Simulation summary

When CoPtNi2 (100) [I-4m2, tetragonal] (slab thickness = 5.4 Å) is calculated with DFT-PBEsol, the density of states N(E) averaged over approximately EF ± 0.2 eV is 1.486 states/eV per atom, the spin polarisation of the electronic states near the Fermi level is -67.69 % and the max. atomic spin moment ms is 2.022 Bohr magnetons.
We ran DFT-r2SCAN on Ga2Al (001) [P4/mmm, tetragonal] (slab thickness = 18.4 Å) and found that its calculated electronic band gap is 0.00 eV.
When a neutral Zr-on-Hf antisite in Hf2ZrS4Se2 [P-3m1, trigonal] (simulation box of 36 atoms) is calculated with HSE06+D3(BJ), the calculated largest Eg near the Fermi energy is 0.768 eV and the calculated occupied-unoccupied gap is 0.768 eV.
We ran mBEEF on ZrV2Ru3 (110) [P4/mmm, tetragonal] (slab thickness = 4.2 Å) and found that its density of states N(E) averaged over approximately EF ± 0.2 eV is 0.898 states/eV per atom.